Formula	Space group	System	experimental value	Theory	Result
Sc3LiS4	Cmmm, no. 65	-	-	r2SCAN	average volume per atom 17.6 Å³ per atom
Pd16S7	I-43m, no. 217	-	-	r2SCAN	magnetization M 0.00 Bohr magnetons per atom
Ga2SrTe4	I-4, no. 82	-	-	HSE06	magnetization M 0.00 Bohr magnetons per atom
InTi2C MAX phase	-	-	-	PBEsol	resistivity of a square wire of width 8 nm at 300 K 18.2 μΩ-cm
AlMg2AgTe4	I-42m, no. 121	bands: r2scan, direction: fastest, kelvin: 300, field: 20, length: 50	-	Monte Carlo on r²SCAN's valleys	average electron velocity over the first 50 nm at 20 kV/cm 0.85 10⁷ cm/s; electron drift mobility in the field direction from Monte Carlo simulation 670 cm2/V·s
SrSCl	Immm, no. 71	-	-	r²SCAN+rVV10	calculated bandgap 2.27 eV
NaCd2BO4	I-42m	-	-	HSE06	calculated bandgap 2.74 eV
α-PbO2-type SnO2	Pbcn	-	SnO2 (P42/mnm): density 6.95 g/cm³ (298 K), cohesive energy 1381.1 kJ/mol, or 4.7714 eV per atom (atomisation enthalpy at 298 K)	r2SCAN	calculated density 7.03 g/cc; decomposition energy ΔEd (compound minus competing phases) 17 meV atom⁻¹; cohesive energy Ec 4.83 eV/atom
FePd8	I4/mmm	-	-	r2SCAN	calculated density 11.38 g/cc; decomposition energy ΔEd (compound minus competing phases) -8 meV atom⁻¹; cohesive energy Ec 4.26 eV/atom; DOS at EF 0.76 per eV per atom
AlMn3V2	Cmmm, no. 65	(131) facet	-	r2SCAN	work function Φ 4.62 eV
Bi2TeS2	R-3m, no. 166	-	-	r²SCAN+rVV10	r2SCAN phonon thermal conductivity in the a direction at 300 K from Boltzmann transport theory 2.38 W/m-K; b-axis lattice thermal conductivity at 300 K from the Boltzmann transport equation with r2SCAN 2.38 W/m-K; r2SCAN BTE lattice thermal conductivity along c at 300 K 0.73 W/m-K; phonon MFP at 50% of cumulative κL at 300 K from the Boltzmann transport equation with r2SCAN 13.4 nm; r2SCAN-BTE orientationally averaged lattice thermal conductivity at 300 K in the isotopically pure limit 1.84 W/m-K; four-phonon (4ph) share of scattering among the phonons responsible for heat transport at 300 K from the Peierls–Boltzmann equation in r2SCAN 12.0 %
thorium diselenide (ThSe2)	Pnma, no. 62	-	-	Boltzmann equation in r²SCAN+rVV10	wave-like tunneling fraction of the lattice thermal conductivity at 300 K from the Boltzmann transport equation with r2SCAN 8.95 %; ratio of maximum to minimum directional lattice thermal conductivity at 300 K from the Boltzmann transport equation with the r2SCAN functional 1.18; worst-direction phonon thermal conductivity kph at 300 K (Boltzmann transport, r2SCAN) 1.53 W/m-K; mean relative phonon linewidth at 300 K (BTE, r2SCAN) 2.04 %; isotropic average of the lattice thermal conductivity tensor at 300 K (Boltzmann transport, r2SCAN meta-GGA) 1.64 W/m-K
niobium monosulfide (NbS)	P-6m2, no. 187	-	-	r²SCAN, from the optical spectrum	intraband plasma frequency 6.09 eV
cubic antiperovskite Ca3SbN	-	-	-	HSE06	calculated minimum direct energy gap 1.10 eV; calculated density 3.73 g/cc; decomposition energy ΔEd (compound minus competing phases) -144 meV atom⁻¹
AlGa4Co	I4/mcm, no. 140	-	-	r2SCAN	width of the energy window where the principal components of Re ε differ in sign 0.00 eV; C* (CIE L*C*h) 1; CIELAB L* 83; colour coordinate a* -1; CIE b* 1; minimum plasma energy over polarizations 2.75 eV
V2TiO7	Pa-3, no. 205	-	-	Meep, on r²SCAN with the gap of HSE06	polarization extinction ratio (PER) of the wire grid at 248 nm 33.2 dB; transmission of the wire grid at 248 nm 45 %